We ran HSE06 on Cd3In2Cl8 (C2/m) and found that its calculated least direct gap is 3.80 eV and its calculated band gap with spin-orbit coupling is 3.69 eV.
We ran HSE06 on SnSO4 (P-1) and found that its calculated least direct gap is 4.51 eV, its calculated band gap with spin-orbit coupling is 4.44 eV and its calculated least direct gap with spin-orbit coupling is 4.48 eV.
When Y7PtBr12 (R-3) is calculated with HSE06, the calculated least direct gap is 0.80 eV and the calculated band gap with spin-orbit coupling is 0.51 eV.
When Nb5V3S20 (Cm) is calculated with HSE06, the calculated least direct gap is 0.46 eV.
We ran GW (G₀W₀@HSE06) on HgCdTeSe (R3m) and found that its calculated least direct gap is 0.59 eV, its quasiparticle weight at valence top is 0.73 and its quasiparticle weight at conduction bottom is 0.75.
When Sr7H12At2 (P-6) is calculated with HSE06, the calculated least direct gap is 4.50 eV, the calculated band gap with spin-orbit coupling is 3.68 eV and the calculated least direct gap with spin-orbit coupling is 4.15 eV.
When CsScP2S7 (C2) is calculated with HSE06, the calculated least direct gap is 3.13 eV and the calculated band gap with spin-orbit coupling is 3.13 eV.
We ran HSE06 on Ag3Cl2F (Cmc21) and found that its calculated least direct gap is 2.24 eV and its calculated band gap with spin-orbit coupling is 1.99 eV.
When RbAg3ZrSe4 (P-43m) is calculated with HSE06, the calculated least direct gap is 2.85 eV and the calculated band gap with spin-orbit coupling is 2.09 eV.
We ran HSE06 on Y2MgPtO6 (P21/c) and found that its calculated least direct gap is 3.96 eV, its calculated band gap with spin-orbit coupling is 3.89 eV and its calculated least direct gap with spin-orbit coupling is 3.89 eV.
When Na2Mo2O7 (P-1) is calculated with r2SCAN, the calculated least direct gap is 4.25 eV.
When BaY6Si3B6O24F2 (P3m1) is calculated with HSE06, the calculated least direct gap is 7.09 eV and the calculated band gap with spin-orbit coupling is 7.06 eV.